Simulation summary

Li7AuN2 [Cmmm]
functional: r2SCAN+rVV10
largest principal effective mass of holes: 0.79 m₀
energy separation between the highest and second-highest valence bands at the VBM k-point: 0.23 eV
minimum CB to CB+1 separation ΔE_min around the CBM: 1.94 eV
minimum splitting between the top two valence bands near the VBM: 0.14 eV
max(⟨me*⟩, ⟨mh*⟩): 0.27 m₀
contrast between the preferred directions of electrons and holes: 1.8

SrGeN2 [I-42d]
functional: r2SCAN
largest principal effective mass of holes: 2.93 m₀
energy separation between the highest and second-highest valence bands at the VBM k-point: 0.43 eV
minimum CB to CB+1 separation ΔE_min around the CBM: 0.79 eV
minimum splitting between the top two valence bands near the VBM: 0.34 eV

alpha-GeTe [R3m]
functional: r2SCAN+rVV10
largest principal effective mass of holes: 0.22 m₀
energy separation between the highest and second-highest valence bands at the VBM k-point: 1.61 eV
minimum CB to CB+1 separation ΔE_min around the CBM: 0.23 eV
minimum splitting between the top two valence bands near the VBM: 1.47 eV
max(⟨me*⟩, ⟨mh*⟩): 0.18 m₀
experiment: hole mass = 0.3 m_e (2e+20 carriers per cm³, density-of-states)

LiAl3CO3 [Cmc21]
functional: r2SCAN
largest principal effective mass of holes: 8.04 m₀
energy separation between the highest and second-highest valence bands at the VBM k-point: 0.86 eV
minimum CB to CB+1 separation ΔE_min around the CBM: 1.48 eV
minimum splitting between the top two valence bands near the VBM: 0.27 eV

AgHg2AsO4 [Pbam]
functional: r2SCAN
largest principal effective mass of holes: 1.78 m₀
energy separation between the highest and second-highest valence bands at the VBM k-point: 0.78 eV
minimum CB to CB+1 separation ΔE_min around the CBM: 1.73 eV
minimum splitting between the top two valence bands near the VBM: 0.40 eV
magnitude of the exchange splitting of the conduction band edge: 0.00 eV
abs(Ev↑ − Ev↓): 0.00 eV

Rb2Pt3Te4 [Fmmm]
functional: r2SCAN+rVV10
largest principal effective mass of holes: 3.19 m₀
energy separation between the highest and second-highest valence bands at the VBM k-point: 0.67 eV
minimum CB to CB+1 separation ΔE_min around the CBM: 0.83 eV
minimum splitting between the top two valence bands near the VBM: 0.42 eV
max(⟨me*⟩, ⟨mh*⟩): 0.53 m₀

SrZn2P2 [P-3m1]
functional: r2SCAN
largest principal effective mass of holes: 0.71 m₀
energy separation between the highest and second-highest valence bands at the VBM k-point: 0.00 eV
minimum CB to CB+1 separation ΔE_min around the CBM: 1.75 eV
minimum splitting between the top two valence bands near the VBM: 0.00 eV
magnitude of the exchange splitting of the conduction band edge: 0.00 eV
abs(Ev↑ − Ev↓): 0.00 eV

RbLiSn2O3 [R-3c]
functional: r2SCAN+rVV10
largest principal effective mass of holes: 0.93 m₀
energy separation between the highest and second-highest valence bands at the VBM k-point: 1.19 eV
minimum CB to CB+1 separation ΔE_min around the CBM: 0.00 eV
minimum splitting between the top two valence bands near the VBM: 0.76 eV

FeRuP8 [C2]
functional: r2SCAN
largest principal effective mass of holes: 1.131 m₀
energy separation between the highest and second-highest valence bands at the VBM k-point: 1.10 eV
conduction-band complexity factor: 6.2

BaGaSbO [Cmcm]
functional: r2SCAN
largest principal effective mass of holes: 3.19 m₀
energy separation between the highest and second-highest valence bands at the VBM k-point: 0.84 eV
minimum CB to CB+1 separation ΔE_min around the CBM: 1.07 eV
minimum splitting between the top two valence bands near the VBM: 0.76 eV
magnitude of the exchange splitting of the conduction band edge: 0.00 eV
abs(Ev↑ − Ev↓): 0.00 eV

LiSrSb [P63/mmc]
functional: r2SCAN+rVV10
largest principal effective mass of holes: 0.803 m₀
energy separation between the highest and second-highest valence bands at the VBM k-point: 0.11 eV
electron DOS effective mass m*_DOS (limited): 1.19 m₀

Hg2GeSe4 [Pc]
functional: r2SCAN+rVV10
largest principal effective mass of holes: 1.54 m₀
energy separation between the highest and second-highest valence bands at the VBM k-point: 0.16 eV
minimum CB to CB+1 separation ΔE_min around the CBM: 0.70 eV
minimum splitting between the top two valence bands near the VBM: 0.07 eV